- amorphous Si₄₀C₄₄H₆₀ (SiC:H, [H] = 42 at.%), reaction Si-CH3 + CH3OH → Si-OCH3 + CH4 of one molecule with one Si-CH3 bond, at one 1.85 Å bond picked for a low transition state, with the attacked Si bonded to 4 C, and the leaving C to 3 H and 1 Si at angles of 105°, 111° and 116° to the bond: r2SCAN on r2SCAN+rVV10 geometries (remark: barely checked against measurements; the glass is a bond-switching model; probably about 0.2 eV too low, to judge by coupled cluster on molecules) energy of the activated complex relative to the free gas and the bare glass 2.04 eV, activation energy Ea from the lowest-energy pre-reaction state at the bond 1.51 eV
- monoclinic HfO2 (P21/c), vacancy of O next to a vacancy of O, on the O site with 3 Hf neighbours at a mean 2.08 Å and the O site with 3 Hf neighbours at a mean 2.08 Å, net spin 1 μB at charge +3 and 0 μB at charge +2: DD-r2SCAN (remark: the pair isn't bound at some charges; such values missed their lab check) vertical emission energy for radiative electron capture at charge state +3 1.76 eV, vertical electron photoionization energy of the defect in charge state +2 3.76 eV
- elemental silicon, S_Si–S_Si center, charge +1, spin 1/2, about D3d symmetry, nucleus: Si with 4 Si at 2.35 to 2.37 Å, 2.36 Å from the atom with the most spin, mean of 12 alike: DD-PBE0 on HSE06 geometries (remark: probably depends on the cell's size; sensitive to the k-mesh; the isotropic part lacks core polarization) Fermi-contact hyperfine coupling a for silicon-29 2.93 MHz, ²⁹Si dipolar hyperfine coupling T (A∥ = a_iso + 2T) -0.31 MHz
- Al(N(CH3)2)(EtCp) adsorbed on Al/Ru-terminated RuAl(110): optB88-vdW//rev-vdW-DF2 (remark: the same calculation in rev-vdW-DF2 missed its lab check; an adsorbate's ring lies on the surface, and has nearly left its metal; some starts fell apart, so it may be short-lived) E_f (vs. Al(s), CH₄(g), NH₃(g), H₂(g)) 5.36 eV